[SOGGA] chalcopyrite copper indium sulfide (I-42d), (001) biaxial strain, ε = -3%: ΔE vs. the undeformed cell = 8.922 meV atom⁻¹, ⟨σ∥⟩ (tension positive) = -2.312 GPa
[GFN1-xTB (tight binding)] tetragonal CdGa2O4 (cadmium gallate) (P-42m), (001) biaxial strain, ε = -1.2%: ΔE vs. the undeformed cell = 1.340 meV atom⁻¹, ⟨σ∥⟩ (tension positive) = -1.204 GPa
[DFT (r2SCAN)] antifluorite lithium oxide, (110) biaxial strain, ε = +0.8%: ΔE vs. the undeformed cell = 0.644 meV atom⁻¹, ⟨σ∥⟩ (tension positive) = 1.595 GPa
[TM] cubic Sc4PSe3 (Pm-3m), (111) biaxial strain, ε = +1%: ΔE vs. the undeformed cell = 1.393 meV atom⁻¹, ⟨σ∥⟩ (tension positive) = 1.302 GPa
[vdW-DF3-opt1] trigonal AlSiCN (P3m1), (11-20) biaxial strain, ε = +1.5%: ΔE vs. the undeformed cell = 6.690 meV atom⁻¹, ⟨σ∥⟩ (tension positive) = 6.876 GPa
[rVV10] monoclinic LuSbI6 (C2), (001) biaxial strain, ε = +2%: ΔE vs. the undeformed cell = 3.165 meV atom⁻¹, ⟨σ∥⟩ (tension positive) = 0.583 GPa
[SevenNet-l3i5 (machine-learned potential)] rhombohedral Y2CrN (R-3m), (0001) in-plane biaxial strain of +3%, no out-of-plane cell relaxation: ΔE vs. the undeformed cell = 14.91 meV atom⁻¹, ⟨σ∥⟩ (tension positive) = 3.742 GPa
[DFT (r2SCAN)] monoclinic CdZn5SSe5 (Cm), +1.2% [001]/[010] shear strain: ΔE vs. the undeformed cell = 0.246 meV atom⁻¹, shearing stress (τ) = 0.284 GPa
[N12] Cd2Hg3STe4 (Cm), -2.4% uniaxial strain along [010], other dimensions held: ΔE vs. the undeformed cell = 4.331 meV atom⁻¹, σ (uniaxial, tension positive) = -1.598 GPa
[DFT (r2SCAN)] RbScTe2 (P63/mmc), -0.8% biaxial strain in the (0001) plane: ΔE vs. the undeformed cell = 0.914 meV atom⁻¹, ⟨σ∥⟩ (tension positive) = -0.541 GPa
[r2SCAN+rVV10] Sc3NiCu2 (Cmmm), -3% biaxial strain in the (001) plane (remark: doubtful): ΔE vs. the undeformed cell = 13.79 meV atom⁻¹
[DFT (PBEsol)] orthorhombic Na2PtSe2 (Cmc21), [010] axis strained uniaxially by +2.4%: ΔE vs. the undeformed cell = 1.279 meV atom⁻¹, σ (uniaxial, tension positive) = 0.747 GPa
[HSE06+D3(BJ)] monoclinic AgAuS2 (C2/m), [100] axis strained uniaxially by +2%: ΔE vs. the undeformed cell = 0.677 meV atom⁻¹, σ (uniaxial, tension positive) = 0.548 GPa
[GFN1-xTB (tight binding)] trigonal W2Mo2S7Se (P3m1), (0001) biaxial strain, ε = -1.5% (remark: doubtful: it relaxed to a cell whose proportions differ from the given one's by over 8%): ΔE vs. the undeformed cell = 5.243 meV atom⁻¹, ⟨σ∥⟩ (tension positive) = -3.279 GPa
[DFT (r2SCAN)] MgZnSi2Sb3P (P1), -1.6% uniaxial strain along [001]: ΔE vs. the undeformed cell = 1.806 meV atom⁻¹, σ (uniaxial, tension positive) = -1.364 GPa
[DFT (PBEsol)] monoclinic Zn3CdO2S2 (C2), (001) biaxial strain, ε = +3%: ΔE vs. the undeformed cell = 9.583 meV atom⁻¹, ⟨σ∥⟩ (tension positive) = 3.155 GPa
[rigid-ion Morse (force field)] titanium dioxide-II, +1.8% [001]/[100] shear strain: ΔE vs. the undeformed cell = 1.405 meV atom⁻¹, shearing stress (τ) = 2.403 GPa
[DFT (LDA)] KGaSe2 (C2/c), +0.8% biaxial strain in the (001) plane: ΔE vs. the undeformed cell = 0.429 meV atom⁻¹, ⟨σ∥⟩ (tension positive) = 0.298 GPa
[DFT (PBEsol)] Sr2Ag2AsPO8 (Amm2), +2% uniaxial strain along [010], other dimensions held: ΔE vs. the undeformed cell = 2.330 meV atom⁻¹, σ (uniaxial, tension positive) = 2.541 GPa
[DFT (r2SCAN)] Ca3GeO (Imma), +1.5% biaxial strain in the (001) plane: ΔE vs. the undeformed cell = 4.145 meV atom⁻¹, ⟨σ∥⟩ (tension positive) = 2.067 GPa
[PET-OMAD-S (machine-learned potential)] trigonal InGa5Bi6 (P3m1), (0001) in-plane biaxial strain of -3%, no out-of-plane cell relaxation: ΔE vs. the undeformed cell = 17.73 meV atom⁻¹, ⟨σ∥⟩ (tension positive) = -3.092 GPa
[r2SCAN+D3(BJ)-ATM] tetragonal BaZrO3 (barium zirconate) (I4/mcm), +4.5% [110]/[001] shear strain: ΔE vs. the undeformed cell = 8.345 meV atom⁻¹, shearing stress (τ) = 4.078 GPa
[DFT (r2SCAN)] KVOBr3Cl (P1), -0.75% biaxial strain in the (001) plane: ΔE vs. the undeformed cell = 0.137 meV atom⁻¹, ⟨σ∥⟩ (tension positive) = -0.112 GPa
[PBEsol+D3(BJ)] Zn4AsPN6 (Cm), +1% biaxial strain in the (010) plane: ΔE vs. the undeformed cell = 2.231 meV atom⁻¹, ⟨σ∥⟩ (tension positive) = 3.269 GPa